At the PET-OMat-S (machine-learned potential) level, Si₂Ta₃Ti [Fmm2] shows an atomic volume of 16 Å^3/atom. At the hybrid DFT (HSE06) level, cesium dichlorobromide (CsBrCl₂) [R3̄m] shows an atomic volume of 35 Å^3/atom. According to DFT-PBEsol, ordered Hg₀.₂₅Mg₀.₇₅Te₀.₅Se₀.₅ [Cmm2] has an atomic volume of 30 Å^3/atom. According to AM05, Mg3La3Zn2Al [P-62m] has an atomic volume of 25 Å^3/atom. According to DFT (LDA), CdHg3Te4 [I-42m] has an atomic volume of 33 Å^3/atom. At the PET-MAD-S 1.6 (machine-learned potential) level, CaCuTeF [P4/nmm] shows an atomic volume of 19 Å^3/atom. According to DFT (r2SCAN), Al₂Na₅ [R3̄m] has an atomic volume of 27 Å^3/atom. According to DFT (r2SCAN), Cd₃Hg₂MgTe₆ [P3m1] has an atomic volume of 35 Å^3/atom.